ScTiPd (P-62m) by BEEF-vdW (remark: doubtful: it includes the strain energy of another functional's geometry) => E_f -0.42 eV per atom
Pd2Cu5 (#15) by SevenNet-l3i5 (machine-learned potential) => E_f -0.10 eV per atom
K3GaP2 (C2/c) by DFT (PBEsol) => E_f -0.34 eV per atom
CdSn2As2 (#166) by PET-MAD-S 1.6 (machine-learned potential) => E_f -0.08 eV per atom
Ge5S2Se2Te (R3m) by PET-OMat-S (machine-learned potential) => E_f -0.18 eV per atom
LaAlHfO5 (#15) by LAK => E_f -3.63 eV per atom
ordered In0.625Ga0.375As (#25), Pmm2-type order, 54% pairs of dissimilar atoms by r2SCAN meta-GGA => E_f -0.39 eV per atom
ordered Zn0.2Hg0.8Se0.4Te0.6 (#119) by DFT (PBEsol) => E_f -0.21 eV per atom
TaMoCo3Ni3 (#38) by PET-OMat-S (machine-learned potential) => E_f -0.18 eV per atom
MgCu2GeSe4 (#82) by SCAN => E_f -0.54 eV per atom
ZnGaF5 (#71) by DFT (PBEsol) => E_f -2.40 eV per atom
FeAsP (#10) by SevenNet-l3i5 (machine-learned potential) => E_f -0.40 eV per atom